Calculated properties

GaB4As5 (No. 8) by HISS => calculated E_gap 1.44 eV